With r2SCAN, we obtain for IrLi2Na2O4 [C2/m, no. 12] a total magnetic moment per atom of 0.1 Bohr magnetons per atom. Calculations on BaIrPtO6 [P312] with LDA yield a total magnetic moment per atom of 0.3 Bohr magnetons per atom. With r2SCAN, we obtain for CrP [I41md, no. 109] (lattice fixed to that of VP) a total magnetic moment per atom of 0.6 Bohr magnetons per atom. Calculations on KBe3MnF9 [P-6c2] with PBE+U yield a total magnetic moment per atom of 0.4 Bohr magnetons per atom. Calculations on CoPtFe3Mn [Pmm2, no. 25] with TM (remark: doubtful) yield a total magnetic moment per atom of 1.0 Bohr magnetons per atom. With DD-RSH-CAM, we obtain for CrBiI6 [C2, no. 5] a total magnetic moment per atom of 0.4 Bohr magnetons per atom. With rVV10+SOC, we obtain for Zn2CuPdEu4 [P-6m2, no. 187] a total magnetic moment per atom of 3.6 Bohr magnetons per atom. Calculations on Eu2H3Cl [P-3m1] (+2.4% biaxial strain in the (0001) plane, other dimensions held) with LDA+U yield a total magnetic moment per atom of 2.3 Bohr magnetons per atom. With MS-B86bl, we obtain for Fe6Co [R-3m] (at 1.5 GPa) a total magnetic moment per atom of 2.3 Bohr magnetons per atom. Calculations on PtFe2Cr [I-4m2, no. 119] with r2SCAN (remark: doubtful) yield a total magnetic moment per atom of 0.7 Bohr magnetons per atom. With LDA, we obtain for ordered PuIn0.5Ga0.5 [P4/mmm, no. 123] a total magnetic moment per atom of 0.0 Bohr magnetons per atom. With HSE06, we obtain for Pd8Ni3Pt [P1] (+1.6% uniaxial strain along [100], other dimensions held) a total magnetic moment per atom of 0.5 Bohr magnetons per atom. With PBEsol, we obtain for MnNaAsO4 [I-4, no. 82] a total magnetic moment per atom of 0.7 Bohr magnetons per atom. With r2SCAN+rVV10, we obtain for Hf2CrIr [P4/mmm] a total magnetic moment per atom of 0.3 Bohr magnetons per atom. With r2SCAN, we obtain for MnLi2SiSe4 [I-42m, no. 121] (+0.75% isotropic strain within the (001) plane) a total magnetic moment per atom of 0.6 Bohr magnetons per atom. With optPBE-vdW, we obtain for CoIr9Ru2 [P4/mmm, no. 123] (-1% isotropic strain within the (100) plane) (remark: doubtful) a total magnetic moment per atom of 0.0 Bohr magnetons per atom.